α-cristobalite SiO$_{2}$(101) surface with 4.9 single silanols/nm², etch step (*O)3SiH + HCl(g) → (*O)3SiCl + H2(g) (HCl replacing H), supercell cross-section 1.63 nm² by r²SCAN+rVV10 (remark: charges from the smooth valence density) -> QTAIM charge of the reacting Si atom in the transition state 3.17 e, QTAIM charge of the reacting Cl atom in the transition state -0.67 e
β-Si3N4(0001) with 6.0 F and 6.0 NH per nm², etch step (*N)2(*NH)SiF + H2O(g) → (*N)2SiF(OH)···*NH2 (H2O adding across the Si-N back bond (to *NH)), 1.50 nm² cell by r²SCAN+rVV10 (remark: charges from the smooth valence density) -> QTAIM charge of the reacting Si atom in the transition state 3.16 e, QTAIM charge of the reacting N atom in the transition state -1.87 e, QTAIM charge of the reacting O atom in the transition state -1.39 e, QTAIM charge of the reacting H atom in the transition state 0.59 e